First-principles data

Compound; Symmetry; System; Functional; Remark; Result
O-bridged dimer of Br-terminated Si (left) and F-terminated Si(O) (right); -; -; PBE; -; strain and crowding energy 0.65 eV per dimer
Cd3GeSe5; C222_1; -; r²SCAN+rVV10; -; volume 27.9 Å³ per atom
Ba2PdAg; P21/m; (001) surface; r2SCAN; -; work function 1.95 eV
Si: silicon with 1 N and 1 H added, and 3 Si removed, in charge state −2, structure ed9e70; -; -; our DFT code (PBEsol); -; energy from the start -0.57 eV
tetragonal PbTiO3; P4mm; (001) surface; r²SCAN+rVV10; -; surface energy 0.95 J/m²
NaGaP2S6; P312; -; HSE06; -; calculated least direct gap 2.94 eV
YThN2; I4_1/amd; -; r2SCAN; -; "density 9.02 g/cm³; energy above competing phases 24 meV/atom; cohesive energy 6.73 eV/atom; states at Fermi level 0.27 per eV per atom"
YZnAsO; P4/nmm; (102) surface; band alignment in G0W0 (on r²SCAN's bands); -; "ionisation energy by G0W0 4.88 eV; electron affinity by G0W0 at the most stable face 2.78 eV"
PaSi; Cmcm; -; r2SCAN; -; energy of formation -0.46 eV per atom
LuOCl (001) surface; P4/nmm; -; r²SCAN+rVV10; -; ionization potential 7.78 eV
CaSnO3; R3c; -; r²SCAN+rVV10; -; energy of formation -2.55 eV per atom
GeTe; R-3m; -; r²SCAN+rVV10; -; net moment 0.00 μB per atom
H|Si4|CN at +1.5% strain with 16×10¹² holes per cm²; -; -; VASP (PBE, rigid bands); -; "Stark shift of the gap -54 meV; capacitance-equivalent thickness 1.80 nm"
GeSi9C10; Cm; -; r2SCAN; -; "density 3.53 g/cm³; energy above competing phases 45 meV/atom; cohesive energy 6.33 eV/atom"
LuI2; P-3m1; -; r²SCAN+rVV10; -; volume 33.8 Å³ per atom
Hf2PdAg2; I4/mmm; -; r2SCAN; the magnetic order is undecided; "largest atomic moment 0.25 μB; magnetisation 0.12 T; size of the spin polarisation at Fermi level 25 %; lead of parallel spins over the best other order 1 meV per magnetic atom"